Calculated properties

Calculations on LiAcCl4 in I41/a (ion: Li, by: vacancy) with the learned potential PET-MAD (on structures that it relaxed and DFT didn't) yield an Em for Li vacancy migration (ML potential) of 0.21 eV and a MLIP migration energy for three-dimensional vacancy-mediated Li diffusion of 0.21 eV.
Calculations on zinc-blende iridium mononitride with r²SCAN yield a calculated density of 14.02 g cm⁻³, an E_hull (compound itself excluded from the hull) of 757 meV per atom, a cohesion energy of 5.21 eV per atom and a D(EF) of 0.62 per eV per atom.
Calculations on Na4CdP2 in R-3m with r2SCAN+rVV10 with independent particles and HSE06's gap, where absorption reaches 1 per μm (remark: by direct transitions alone, 0.54 eV above the indirect gap) yield an optical absorption edge taken at α = 1 μm⁻¹ of 2.00 eV.
With HSE, we obtain for AgSiP in R3m (remark: without LO-TO splitting) a highest Γ-point phonon frequency of 527 1/cm.
With r2SCAN+rVV10, we obtain for Pt5Bi8I3 in C2/m a theoretical band-gap energy of 0.00 eV.
With r²SCAN, we obtain for LiV3N4 in Cmmm (nonmagnetic calculation) an E_form of -1.17 eV per atom.
With HSE, we obtain for LaO(IO3) in Pca2_1 a theoretical band-gap energy of 4.11 eV.
With r²SCAN, we obtain for Sc3AlH in Pm-3m a total magnetic moment per atom of 0.49 Bohr magnetons per atom.
With HSE, we obtain for Al(SeH)Se in Pm a theoretical band-gap energy of 3.87 eV.
Calculations on Hg5O in R-3m with r2SCAN+rVV10, from the optical spectrum yield a plasma frequency of the conduction electrons of 4.78 eV.
With r²SCAN, we obtain for potassium hexafluoroplumbate in P31c an E_form of -2.61 eV per atom.
Calculations on Sr2Pb2Ti3O10 in Imm2 with rev-vdW-DF2 yield a total magnetic moment per atom of 0.00 Bohr magnetons per atom.